Calculated properties

Compound & Symmetry & Case & Theory & Remark & Result \\
\hline
CdZnMgSe$_2$Te & Cm, no. 8 & - & GW (G0W0@PBEsol) & - & calculated band gap 1.56 eV \\
TlTeS & P1, no. 1 & +1.5% equibiaxial strain in (001) & DFT (r2SCAN) & - & lattice constant a 4.662 Å; lattice constant b 6.975 Å; lattice constant c 6.939 Å; density 6.220 g/cm³; mean distance to the nearest neighbour 2.675 Å; shortest distance from Te to its first shell of neighbours 2.385 Å \\
CuSn4 & Ccce & -1% uniaxial strain along [010] & PET-MAD-S 1.6 (machine-learned potential) & doubtful & energy relative to the unstrained cell 0.687 meV/atom; uniaxial stress, positive in tension -0.840 GPa \\
SnIn$_2$Hf & I-4m2, no. 119 & - & HISS & - & bulk modulus 88 GPa \\
ordered Sn$_{0.5}$Si$_{0.5}$O$_2$ & I-4, no. 82 & - & DFT-PBEsol & - & lowest optical phonon at the zone centre (negative if imaginary) 119.8 cm⁻¹ \\
PbSi$_7$C$_2$Ge$_6$ & Imm2, no. 44 & +0.8% [001] uniaxial strain & DFT (LDA) & - & volume 18.1 Å³ per atom \\
Ta4V3 & P6/mmm & - & DFT (r2SCAN) & - & lattice constant a 4.970 Å; lattice constant c 5.290 Å; density 12.86 g/cm³; mean distance to the nearest neighbour 2.619 Å \\
In$_2$Cu$_2$NiPdZr$_2$ & P-4m2, no. 115 & - & revTPSS & - & volume 16.1 Å³ per atom \\